Q: What does r²SCAN + spin-orbit coupling give for orthorhombic AuFeRh in Cmcm?
A: The orbital moments (spins along a, Fe) is 0.042 μB, the orbital moments (spins along a, Rh) is 0.057 μB, the orbital moments (spins along c, Fe) is 0.042 μB and the orbital moments (spins along c, Rh) is 0.053 μB.

Q: What does r²SCAN + spin-orbit coupling give for cubic CoRhVZn in F$\bar{4}$3m?
A: The orbital moments (spins along c, Rh) is 0.012 μB.